Computed values

amorphous SiO2 with 4.1 OH/nm², Mo(C6H6)2 adsorbed, lateral cell area: 1.45 nm² by transition-state theory on HSE06-D3(BJ)//r2SCAN+rVV10 (remark: not checked against measurements; a structure isn't fully relaxed; one patch of a glass that a learned potential made; the slab has a lower form) → Arrhenius activation energy of molecular desorption (250 °C) 0.99 eV, log10 of the rate constant of molecular desorption in s⁻¹ (150 °C) 4.9, log10 of the rate constant of molecular desorption in s⁻¹ (250 °C) 7.2, log10 of the rate constant of molecular desorption in s⁻¹ (350 °C) 8.7, log10 of the rate constant of molecular desorption in s⁻¹ (450 °C) 9.8
bare (110) face of tungsten, MoOCl4 adsorbed on a full inhibitor layer of (dimethylamino)trimethylsilane (bound by SiMe3(NMe2) → SiC5H14N* + ½ H2; 2.0 per nm²), less one molecule per cell,, lateral cell area: 1.48 nm² by transition-state theory on r2SCAN+rVV10 (remark: not checked against measurements; with estimated vibrations) → Arrhenius activation energy of molecular desorption (400 °C) 5.99 eV, log10 of the prefactor of molecular desorption in s⁻¹ (400 °C) 18.0, log10 of the rate constant of molecular desorption in s⁻¹ (250 °C) -39.7, log10 of the rate constant of molecular desorption in s⁻¹ (400 °C) -26.8, log10 of the rate constant of molecular desorption in s⁻¹ (550 °C) -18.7
amorphous HfO2 with 6.7 OH per nm², HfCl4 adsorbed on a full inhibitor layer of 2,2,6,6-tetramethyl-3,5-heptanedione (enol) (bound by Hthd + OH* → C11H19O2* + H2O; 1.7 per nm²), less one molecule per cell,, 1.19 nm² cell by transition-state theory on rev-vdW-DF2//r2SCAN+rVV10 (remark: not checked against measurements; one patch of a glass that a learned potential made; with estimated vibrations) → Arrhenius activation energy of molecular desorption (250 °C) 2.16 eV, log10 of the rate constant of molecular desorption in s⁻¹ (150 °C) -7.5, log10 of the rate constant of molecular desorption in s⁻¹ (250 °C) -2.6, log10 of the rate constant of molecular desorption in s⁻¹ (350 °C) 0.8
bare Mo(110), MoO2Cl2 adsorbed on a full inhibitor layer of N,N-dimethylaniline (bound by PhNMe2 → C8H10N* + ½ H2; 2.0 per nm²), 1.54 nm² cell by transition-state theory on r2SCAN+rVV10 (remark: not checked against measurements; with estimated vibrations) → Arrhenius activation energy of molecular desorption (400 °C) 3.10 eV, log10 of the prefactor of molecular desorption in s⁻¹ (400 °C) 18.2, log10 of the rate constant of molecular desorption in s⁻¹ (250 °C) -11.7, log10 of the rate constant of molecular desorption in s⁻¹ (400 °C) -5.0, log10 of the rate constant of molecular desorption in s⁻¹ (550 °C) -0.8
amorphous Si3N4 with surface densities of 4.3 NH2 and 4.3 NH per nm², bis(ethylcyclopentadienyl)ruthenium adsorbed on a full inhibitor layer of methanesulfonic acid (bound by MeSO3H + NH2* → CH3SO3* + NH3; 3.4 per nm²), lateral cell area: 1.16 nm² by transition-state theory on r2SCAN+rVV10 (remark: not checked against measurements; one patch of a glass that a learned potential made; the slab has a lower form; with estimated vibrations) → Arrhenius activation energy of molecular desorption (250 °C) 0.66 eV, log10 of the prefactor of molecular desorption in s⁻¹ (250 °C) 18.2, log10 of the rate constant of molecular desorption in s⁻¹ (150 °C) 10.3, log10 of the rate constant of molecular desorption in s⁻¹ (250 °C) 11.9, log10 of the rate constant of molecular desorption in s⁻¹ (350 °C) 12.9
bare Ru(0001), (cyclopentadienyl)trimethoxohafnium adsorbed on a full inhibitor layer of bis(dimethylamino)dimethylsilane (bound by SiMe2(NMe2)2 → SiC6H17N2* + ½ H2; 1.9 per nm²), 1.57 nm² cell by transition-state theory on r2SCAN+rVV10 (remark: not checked against measurements; with estimated vibrations) → Arrhenius activation energy of molecular desorption (250 °C) 0.66 eV, log10 of the prefactor of molecular desorption in s⁻¹ (250 °C) 18.3, log10 of the rate constant of molecular desorption in s⁻¹ (150 °C) 10.4, log10 of the rate constant of molecular desorption in s⁻¹ (250 °C) 11.9, log10 of the rate constant of molecular desorption in s⁻¹ (350 °C) 13.0
amorphous Al2O3 with 7.2 OH/nm², Mo(CO)6 adsorbed on a full inhibitor layer of ethanol (bound by EtOH + OH* → C2H5O* + H2O; 5.4 per nm²), lateral cell area: 1.11 nm² by transition-state theory on rev-vdW-DF2//r2SCAN+rVV10 (remark: not checked against measurements; one patch of a glass that a learned potential made; the slab has a lower form; with estimated vibrations) → Arrhenius activation energy of molecular desorption (250 °C) 0.36 eV, log10 of the rate constant of molecular desorption in s⁻¹ (150 °C) 12.1, log10 of the rate constant of molecular desorption in s⁻¹ (250 °C) 12.9
bare (111) face of copper, bis(cyclopentadienyl)cobalt adsorbed on a full inhibitor layer of acetylacetone (enol) (bound by Hacac → C5H7O2* + ½ H2; 2.7 per nm²), less one molecule per cell,, lateral cell area: 1.48 nm² by transition-state theory on rev-vdW-DF2//r2SCAN+rVV10 (remark: not checked against measurements; with estimated vibrations) → Arrhenius activation energy of molecular desorption (250 °C) 0.93 eV, log10 of the rate constant of molecular desorption in s⁻¹ (150 °C) 5.4, log10 of the rate constant of molecular desorption in s⁻¹ (250 °C) 7.5, log10 of the rate constant of molecular desorption in s⁻¹ (350 °C) 8.9